{"compound": "Mo2S3Se", "space_group": "P2_1/m", "system": "+1.5% uniaxial strain along [010], other dimensions held", "method": "GFN1-xTB (tight binding)", "remark": "doubtful: it relaxed to a cell whose proportions differ from the given one's by over 8%", "CBM effective mass [m0]": 0.83}
{"compound": "GeSi3C3Sn", "space_group": "P3m1", "system": "+2% biaxial strain in the (0001) plane", "method": "GFN1-xTB (tight binding)", "DOS within ~0.4 eV of EF [states/eV per atom]": 0.124, "strain-induced change in total energy [meV per atom]": 12.37, "mean in-plane stress σ∥ (positive = tensile) [GPa]": 6.740}
{"compound": "Cs2PdI2F4", "space_group": "C2/m", "system": "+0.5% uniaxial strain along [010]", "method": "DFT (PBE)", "remark": "doubtful: the cell may not be fully relaxed", "lattice parameter a [Å]": 10.89, "c-axis lattice parameter [Å]": 8.835, "density [g/cm^3]": 4.036, "average distance from each atom to its closest neighbor [Å]": 2.412, "shortest Pd nearest-neighbour distance [Å]": 1.983, "largest Pd–ligand distance in the first coordination shell [Å]": 1.983}
{"compound": "Zn4SeS3", "space_group": "P-43m", "method": "DFT (PBEsol)", "lattice parameter a [Å]": 5.425, "density [g/cm^3]": 4.543, "average distance from each atom to its closest neighbor [Å]": 2.339}
{"compound": "SnBr2", "space_group": "P-3m1", "method": "rev-vdW-DF2", "volume per atom [Å^3/atom]": 34.0}
{"compound": "cubic LiWO3", "space_group": "Pm-3m", "method": "DFT (PBEsol)", "calculated band gap [eV]": 0.00}
{"compound": "SnGe2Si2", "space_group": "Cm", "system": "+1.5% biaxial strain in the (001) plane, other dimensions held", "method": "SevenNet-0 (machine-learned potential)", "strain-induced change in total energy [meV per atom]": 4.174, "mean in-plane stress σ∥ (positive = tensile) [GPa]": 1.768}
{"compound": "Sn3N4", "space_group": "P31c", "method": "DFT (PBEsol)", "CBM effective mass [m0]": 0.09}